Calculated properties

TiNbGeSi3(100) surface in C2, 6.3 Å film by DFT-r2SCAN => surface energy 1.94 J/m²
W2Mo2SSe7 in Pm, As substituting for Se (site 5 of 7), 1 in 14 by PBE+D3(BJ) => substitution energy 1.45 eV